rhombohedral bismuth(III) selenide (R-3m), two-dimensional crystal, 2 monolayers / PBE+D3(BJ) / cleavage energy: 0.41 J/m2